First-principles data

formula  symmetry  case  theory  remark  hole mass (harmonic mean over directions) [m_e]
Zn2InAl3O8  R-3m  at 8 GPa  DFT-PBEsol  -  1.746
Zn5SSe2Te2  Imm2  -1.6% uniaxial strain along [100]  DFT (LDA)  -  0.190
titanium orthosilicate  I41md  -  vdW-DF2  -  1.609
zirconium tetrachloride  P2/c  -  DFT (r2SCAN)  doubtful  1.880